Calculated properties

Langmuir–Hinshelwood reaction between Al(CH₃CH(CH₂)CH₃)3* and Ti(CH₃)Cl₃* giving Al(CH₃CH(CH₂)CH₃)3Cl* and Ti(CH₃)Cl₂* on an Al-terminated γ-TiAl(110) slab by harmonic transition-state theory on RPBE//rev-vdW-DF2 (remark: the saddle is only one stage's, and another may be higher; DFT didn't follow the whole path) => log10 of the forward rate constant in site⁻¹ s⁻¹ at 200 °C and unit coverages 12.8, log10 of the forward rate constant in site⁻¹ s⁻¹ at 300 °C and unit coverages 13.1, log10 of the forward rate constant in site⁻¹ s⁻¹ at 400 °C and unit coverages 13.1
dissociation of Ru(acac)2* into Ru(acac)* and acac* on the Ru(0001) surface, acac: acetylacetonate by harmonic transition-state theory on rev-vdW-DF2 (remark: this method missed its lab check on barriers) => log10 kf(200 °C) in s⁻¹ 5.4, log10 kf(300 °C) in s⁻¹ 6.8, log10 kf(400 °C) in s⁻¹ 7.8, base-10 logarithm of the per-site reverse rate constant in s⁻¹ at 300 °C and unit coverages 6.4
*SiCl₃I → *SiCl₂I + *Cl on Mo₃Si(110) (Si-terminated) by harmonic transition-state theory on optB88-vdW//rev-vdW-DF2 (remark: the same calculation in rev-vdW-DF2 missed its lab check on barriers; an adsorbed state has a lower form, perhaps behind a barrier; DFT didn't follow the whole path) => log10 kf(200 °C) in s⁻¹ 11.2, log10 kf(300 °C) in s⁻¹ 11.4, log10 kf(400 °C) in s⁻¹ 11.6
reaction W((CH3)3CN)2(N(CH3)2)* → W((CH3)3CN)(N(CH3)2)* + (CH3)3CN* on W(110) by harmonic transition-state theory on RPBE//rev-vdW-DF2 => log10 kf(200 °C) in s⁻¹ -3.7, log10 kf(300 °C) in s⁻¹ -0.9, log10 kf(400 °C) in s⁻¹ 1.1, base-10 logarithm of the per-site reverse rate constant in s⁻¹ at 300 °C and unit coverages -12.7